Calculated properties

1. V2Zn2Ga (space group Cmcm): r2SCAN bulk resistivity times mean free path along the axis where the product is largest 55.4 ×10⁻¹⁶ Ω m²